Computed values

compound, space group, case, functional, density of states N(E) averaged over approximately E_F ± 0.2 eV [states/eV per atom]
Pd4Au5, Immm, "(001) surface, 11.9 Å film", r2SCAN, 0.607
MgZnIn, P6̄m2, "(112̄0) slab, 13.9 Å thick", HSE06, 0.355